## Li2CdSiTe4 [I-42m, #121]
HSE06 results
magnetic moment: 0.0 μ_B/atom

## β-tellurium trioxide
HSE06 results
calculated smallest valence-to-conduction band separation at the same k-point: 2.95 eV

## Cs2AgRhF6 [Fm-3m, #225]
DD-r2SCANH with spin-orbit coupling results
calculated band-gap energy: 5.6 eV

## MgAl2Te2S2 [R-3m, #166]
r2SCAN+rVV10 results
mh* along the heaviest direction: 2.89 m_0
energy separation between the highest and second-highest valence bands at the VBM k-point: 0.00 eV
minimum energy separation to the next conduction band for states near the CBM: 0.16 eV
smallest separation ΔE_min to the next band for near-edge hole states: 0.00 eV
n-type Nv*K*: 9.7